Task: estimate the r²SCAN result for the nickel copper carbide Ni3CuC [Pm-3m, no. 221].
Answer: formation energy 0.12 eV per atom

Q: What does r²SCAN give for the lanthanum zinc oxide La4Zn3O9 [Pnma, no. 62]?
A: The conduction-band effective mass along a is 0.63 m₀, the electron effective mass along [001] is 0.67 m₀ and the electron effective mass along [010] is 13 m₀.

Q: What does r²SCAN give for intermetallic La2AuZn7 [P-4m2, no. 115]?
A: The ε_2 at 3 eV excluding the intraband (Drude) term is 6.2 and the ε_2 at 5 eV excluding the intraband (Drude) term is 7.6.

Q: What does r²SCAN give for the titanium bismuth arsenide Ti2BiAs [P6_3/mmc, no. 194]?
A: The volume-normalized absorption cross section of a small nanosphere in water (400–700 nm) is 11 μm²/μm³ and the volume-normalized absorption cross section of a small nanosphere in water (700–1350 nm) is 5.6 μm²/μm³.

Task: estimate the r2SCAN+U result for potassium hypomanganate [I-42m, no. 121].
Answer: spacing between the uppermost valence band and the next one of like spin 0.06 eV

Task: estimate the r²SCAN result for Cu2Sb-type MnAlGe [P4/nmm].
Answer: lightness (L*) 74, CIE a* -1, CIELAB b* 1 and metric chroma C*_ab 1

Task: estimate the r²SCAN result for intermetallic Sc2IrGa8 [P4/mmm, no. 123].
Answer: ε_2 at 0.5 eV excluding the intraband (Drude) term 47, ε_2 at 0.75 eV excluding the intraband (Drude) term 39, ε_2 at 1 eV excluding the intraband (Drude) term 33, ε_2 at 1.25 eV excluding the intraband (Drude) term 37, ε_2 at 1.5 eV excluding the intraband (Drude) term 30 and ε_2 at 2 eV excluding the intraband (Drude) term 29

Q: What does r²SCAN give for the sodium yttrium osmium oxide Na2YOsO6 [P2_1/c, no. 14]?
A: The Os-projected spin moment magnitude from a calculation with spin-orbit coupling is 0.26 μ_B.